Computed values

r²SCAN predicts that a neutral Kr interstitial in GeSi5N8 (space group Pm) (28-atom cell) has a displacement d_max of the most displaced host atom of 0.219 angstrom.
LDA gives a neutral missing Se atom (V_Se) in CaSeS (space group Cc, monoclinic) (periodic cell with 24 atoms) a displacement d_max of the most displaced host atom of 0.392 angstrom.
PBE gives a neutral native N interstitial (N_i) in TiN (periodic cell with 32 atoms) a displacement d_max of the most displaced host atom of 0.647 angstrom.
r²SCAN gives a neutral native In interstitial (In_i) in In5AlP4As2 (space group P3m1, trigonal) (periodic cell with 36 atoms) a displacement d_max of the most displaced host atom of 0.315 angstrom.
PBE gives neutral O in an interstitial position (O_i) in rock-salt ZrAs (periodic cell with 32 atoms) a displacement d_max of the most displaced host atom of 0.302 angstrom.
PBEsol gives a neutral Li interstitial in rock-salt NaF (space group Fm-3m) (32-atom cell) a displacement d_max of the most displaced host atom of 0.339 angstrom.
PBEsol gives a neutral native Se interstitial (Se_i) in CdZn4SSe4 (space group Cm, monoclinic) (periodic cell with 30 atoms) a displacement d_max of the most displaced host atom of 1.214 angstrom.
PBEsol gives a neutral native Ni interstitial (Ni_i) in BaFeNiAl9 (space group P-6m2, hexagonal) (periodic cell with 24 atoms) a displacement d_max of the most displaced host atom of 0.648 angstrom.
PBEsol predicts that neutral Li in an interstitial position (Li_i) in YPaO4 (space group I41/amd, tetragonal) (periodic cell with 24 atoms) has a displacement d_max of the most displaced host atom of 0.135 angstrom.
LDA gives neutral B in an interstitial position (B_i) in ScZr2C3 (space group I4/mmm, tetragonal) (periodic cell with 30 atoms) a displacement d_max of the most displaced host atom of 0.299 angstrom.
PBE predicts that neutral C in an interstitial position (C_i) in R8 Ge (periodic cell with 32 atoms) has a displacement d_max of the most displaced host atom of 0.853 angstrom.
PBEsol gives a neutral Ag interstitial in K2Ag2SeTe (space group P4mm) (24-atom cell) a displacement d_max of the most displaced host atom of 0.943 angstrom.
PBEsol predicts that neutral F in an interstitial position (F_i) in Si (space group I41/amd, tetragonal) (-0.8% biaxial strain in the (001) plane, 32-atom supercell) has a displacement d_max of the most displaced host atom of 0.579 angstrom.
PBE gives a neutral P interstitial in Hf2Ti2P3 (space group R3) (28-atom cell) a displacement d_max of the most displaced host atom of 0.909 angstrom.
PBE predicts that a neutral N vacancy (site 4 of 4) in ZnIn6GeN8 (space group P3m1) (32-atom cell) has a displacement d_max of the most displaced host atom of 0.080 angstrom.
PBE gives a neutral H interstitial in SnGeO4 (space group Cmmm) (24-atom cell) a displacement d_max of the most displaced host atom of 0.242 angstrom.